compound	symmetry	system	method	remark	result
zinc-blende GaAs	F-43m	Ga on As's site	r2SCAN with HSE06 band edges	further charges may be stable	charge-state transition level (0/−) referenced to the VBM 0.50 eV; charge-state transition level (0/−) under the CBM 0.85 eV; charge-state transition level (−/2−) referenced to the VBM 0.87 eV; charge-state transition level (−/2−) under the CBM 0.49 eV
wurtz-kesterite ZnAg2SiS4	-	lithium-for-zinc substitution (LiZn), at the chemical potential limit most favorable to the defect	r2SCAN with HSE06 band edges	-	formation energy E_f of the defect with charge +1 for a Fermi level at the top of the valence band 0.97 eV; formation energy E_f of the defect with charge 0 for a Fermi level at the top of the valence band 0.96 eV; formation energy E_f of the defect with charge -1 for a Fermi level at the top of the valence band 1.13 eV
wurtzite-stannite Cu2ZnGeS4	Pmn21	-	r2SCAN with HSE06 band edges	-	p-type doping limit above the VBM 0.19 eV; n-type doping limit (E_CBM − E_F) 0.91 eV
cristobalite-like GeSe2	I-42d	arsenic-for-germanium substitution (AsGe)	r2SCAN+rVV10 with HSE06 band edges	-	emission FWHM at 300 K for electron capture in charge state 0 0.37 eV
(1 0 1) Bi3Ba5O surface	I4/mcm	terminated by half a layer of Ba over Bi, pattern: 1 of 2 that end so	r2SCAN+rVV10	-	γ_surf 0.59 J m-2
(0 0 1) Pt2Ta surface	Cmcm	terminated by Pt2Ta over Pt2Ta	r²SCAN	-	γ_surf 1.96 J m-2
CuBO2	I-42d	chlorine-for-oxygen substitution (ClO), at the chemical potential limit most favorable to the defect	r2SCAN with HSE06 band edges	-	formation energy (E_F = E_g/2) 3.63 eV
Au2Ag	Immm	Hf as a dilute alloying solute	r²SCAN	it replaces Ag	solution energy at the solubility limit 0.65 eV; solute misfit volume 2.9 Å³ per solute atom
KAuI4O12	C2	small electron polaron	r²SCAN	-	polaron stabilization energy 0.88 eV; level depth from the CBM (E_CBM − E) 1.75 eV; energy cost of the lattice distortion 0.87 eV
(1 0 5) MgCu2SiS4 surface	I-42m	terminated by S over Cu, Si, S and S, from the bulk band edges	r²SCAN	-	EA 3.18 eV
delta-GeS2	I41/acd	Cl on S's site, site 16d at 0 0.25 0.01	r2SCAN+rVV10 with HSE06 band edges	-	unpaired electron number in the q = +1 state 0.00; unpaired electron number in the q = 0 state 1; unpaired electron number in the q = -1 state 0.00
(1 0 0) Pd6ZrMg5 surface	Immm	terminated by Pd6ZrMg5 over Pd6ZrMg5	r²SCAN	-	half the trace of the surface stress tensor (tensile positive) 1.3 N/m